Computed values

Crystal	Space group	System	Method	Calculated energy gap [eV]
AlSn2TaO6	Fm-3m	on the lattice of ScSn2TaO6	DFT (PBEsol)	1.89